{"formula": "TaGaO₄", "sg": "Pnc2, no. 30", "case": "neutral V(Ta), 24-atom cell, from the pure elements", "xc": "HSE06", "remark": "doubtful: it includes the strain energy of another functional's geometry", "formation energy E_f [eV]": 18.40}